Calculated properties

Task: estimate the GGA-PBEsol result for a lone B ad-atom on Cu(111) (remark: the same calculation in r2SCAN+rVV10 missed its lab check on barriers).
Answer: lowest hopping diffusion barrier 0.065 eV

Task: estimate the GGA-PBEsol result for an isolated Ru adatom on W(110) with 25% Mo in the top layer (remark: not checked against measurements; the added element's arrangement is assumed).
Answer: lowest hopping diffusion barrier 0.974 eV